Calculated properties

HfSiO4 (I41/amd), B on Si's site next to a vacancy of O, charge 0, Cs symmetry | HSE06 at r2SCAN's lattice | mean B–O distance (defect B to 3 O neighbours) 1.391 Å